DFT results

We ran r²SCAN on Ba3N10 (C2/m) and found that its calculated density is 3.97 g/cm³, its atomization energy per atom is 4.61 eV/atom and its DOS at the Fermi level is 0.412 per eV per atom.
When the (131) surface of orthorhombic MnPd4H (Cmmm, No. 65) is calculated with r²SCAN, the surface energy γ is 1.47 J m⁻².
We ran r2SCAN+DMFT at 600 K with a fixed double counting, paramagnetic on tetragonal Lu2FeCoC2 (P-4m2, No. 115) (double counting: fixed, bands: r2scan, kelvin: 600) and found that its DMFT-calculated electronic gap of the paramagnet is 0.0 eV, its largest long-time local moment (z component, paramagnetic DMFT) is 1.01 μ_B and its largest instantaneous local magnetic moment along one axis from DMFT is 1.92 μ_B.
When In2Al3N5 (P21) is calculated with r²SCAN, the calculated density is 5.18 g/cm³, the formation energy with respect to competing phases is 14 meV per atom and the atomization energy per atom is 4.96 eV/atom.
We ran r²SCAN on trigonal Pt3AlO2 (P-3m1, No. 164) and found that its E_f is -1.45 eV/atom.
We ran r²SCAN on cubic ScMn3Si (Fm-3m, No. 225) and found that its calculated band gap is 0.00 eV.
When Mn2SiO6 (Pnnm) is calculated with HSE, the magnetic moment is 0.00 μB/atom.
When orthorhombic gallium(I) oxide (Pca21, No. 29) is calculated with r²SCAN, the magnetic moment is 0.00 μB/atom.